DyOCl (R-3m), temperature: 300
functional: r²SCAN+rVV10
lattice thermal conductivity in r2SCAN with dispersion forces at 300 K in the best direction: 19.4 W/(m K)
mean lattice thermal conductivity with one isotope of each element at 300 K by the Boltzmann equation in r2SCAN: 13.65 W/(m K)
share of the heat-carrying phonons' scattering that is by four-phonon collisions at 300 K by the Boltzmann equation in r2SCAN: 4 %
free path beyond which half of the heat is carried at 300 K by the Boltzmann equation in r2SCAN: 46.1 nm

NbOCl2 (C2), temperature: 300
functional: r²SCAN+D4
lattice thermal conductivity in r2SCAN with dispersion forces at 300 K in the best direction: 13.3 W/(m K)
lattice thermal conductivity in its worst direction at 300 K by the Boltzmann equation in r2SCAN: 0.63 W/(m K)
ratio of the lattice thermal conductivity in r2SCAN with dispersion forces at 300 K in the best direction to that in the worst: 21.1
mean lattice thermal conductivity with one isotope of each element at 300 K by the Boltzmann equation in r2SCAN: 8.50 W/(m K)
mean width of the phonons, as a share of their frequency, in r2SCAN with dispersion forces at 300 K: 1.9 %
share of the lattice thermal conductivity that is tunnelling between modes at 300 K by the Boltzmann equation in r2SCAN: 2 %

HfS2 (hafnium sulfide) (R-3m), temperature: 300
functional: r²SCAN+D4
lattice thermal conductivity in r2SCAN with dispersion forces at 300 K in the best direction: 17.9 W/(m K)
lattice thermal conductivity in its worst direction at 300 K by the Boltzmann equation in r2SCAN: 1.51 W/(m K)
ratio of the lattice thermal conductivity in r2SCAN with dispersion forces at 300 K in the best direction to that in the worst: 11.9
mean lattice thermal conductivity with one isotope of each element at 300 K by the Boltzmann equation in r2SCAN: 12.50 W/(m K)
mean width of the phonons, as a share of their frequency, at 300 K by the Boltzmann equation in r2SCAN: 3.3 %
free path beyond which half of the heat is carried at 300 K by the Boltzmann equation in r2SCAN: 76.4 nm

PtZrSe4 (P-3m1), temperature: 300
functional: r²SCAN+rVV10
lattice thermal conductivity in r2SCAN with dispersion forces at 300 K in the best direction: 33.2 W/(m K)
ratio of the lattice thermal conductivity in r2SCAN with dispersion forces at 300 K in the best direction to that in the worst: 32.6
mean lattice thermal conductivity with one isotope of each element at 300 K by the Boltzmann equation in r2SCAN: 23.54 W/(m K)
mean width of the phonons, as a share of their frequency, in r2SCAN with dispersion forces at 300 K: 1.1 %
share of the heat-carrying phonons' scattering that is by four-phonon collisions at 300 K by the Boltzmann equation in r2SCAN: 7 %
free path beyond which half of the heat is carried at 300 K by the Boltzmann equation in r2SCAN: 123.2 nm

MgGa2As2S4 (P-3m1), temperature: 300
functional: r²SCAN+rVV10
lattice thermal conductivity in r2SCAN with dispersion forces at 300 K in the best direction: 29.3 W/(m K)
mean lattice thermal conductivity with one isotope of each element at 300 K by the Boltzmann equation in r2SCAN: 20.16 W/(m K)
share of the heat-carrying phonons' scattering that is by four-phonon collisions at 300 K by the Boltzmann equation in r2SCAN: 12 %
free path beyond which half of the heat is carried at 300 K by the Boltzmann equation in r2SCAN: 76.8 nm

LuSI (Pmmn), temperature: 300
functional: r²SCAN+rVV10
lattice thermal conductivity in r2SCAN with dispersion forces at 300 K in the best direction: 5.0 W/(m K)
mean lattice thermal conductivity with one isotope of each element at 300 K by the Boltzmann equation in r2SCAN: 3.12 W/(m K)
share of the heat-carrying phonons' scattering that is by four-phonon collisions at 300 K by the Boltzmann equation in r2SCAN: 21 %
free path beyond which half of the heat is carried at 300 K by the Boltzmann equation in r2SCAN: 16.4 nm

ZrS3 (P21/m), temperature: 300
functional: r²SCAN+rVV10
lattice thermal conductivity in r2SCAN with dispersion forces at 300 K in the best direction: 23.4 W/(m K)
mean lattice thermal conductivity with one isotope of each element at 300 K by the Boltzmann equation in r2SCAN: 12.57 W/(m K)
share of the heat-carrying phonons' scattering that is by four-phonon collisions at 300 K by the Boltzmann equation in r2SCAN: 10 %
free path beyond which half of the heat is carried at 300 K by the Boltzmann equation in r2SCAN: 65.1 nm

HfSeS (P-3m1), temperature: 300
functional: r²SCAN+D4
lattice thermal conductivity in r2SCAN with dispersion forces at 300 K in the best direction: 13.3 W/(m K)
lattice thermal conductivity in its worst direction at 300 K by the Boltzmann equation in r2SCAN: 1.02 W/(m K)
ratio of the lattice thermal conductivity in r2SCAN with dispersion forces at 300 K in the best direction to that in the worst: 13.0
mean lattice thermal conductivity with one isotope of each element at 300 K by the Boltzmann equation in r2SCAN: 9.25 W/(m K)
mean width of the phonons, as a share of their frequency, in r2SCAN with dispersion forces at 300 K: 2.7 %
share of the lattice thermal conductivity that is tunnelling between modes at 300 K by the Boltzmann equation in r2SCAN: 1 %